DFT results

We ran transition-state theory on optB88-vdW//r2SCAN+rVV10 (no better than guessing on published processes) on the initial uptake of HfCl4 after the inhibitor pyridine (100 Pa; a full layer wherever it stays) on bare copper(111) versus amorphous SiO2, OH coverage 4.1 nm⁻² (under 10 Pa of precursor) (remark: r2SCAN+rVV10 missed its lab check on sticking probabilities; first steps on ideal surfaces, not a film's selectivity; one patch of a glass that a learned potential made; the limits are for a further step that takes 1 s or no time; the slab has a lower form; this approach missed its lab check on selectivity; uptake on Cu(111) is rough) and found that its minimum log10 ratio of the uptake rate on Cu(111) to that on SiO2 at 150 °C is -8.1, its minimum log10 ratio of the uptake rate on Cu(111) to that on SiO2 at 250 °C is -9.6, its minimum log10 ratio of the uptake rate on Cu(111) to that on SiO2 at 350 °C is -10.5, its upper limit of log10 of the uptake rate on Cu(111) over that on SiO2 at 150 °C is 0.0, its upper limit of log10 of the uptake rate on Cu(111) over that on SiO2 at 250 °C is 0.0 and its upper limit of log10 of the uptake rate on Cu(111) over that on SiO2 at 350 °C is 0.0.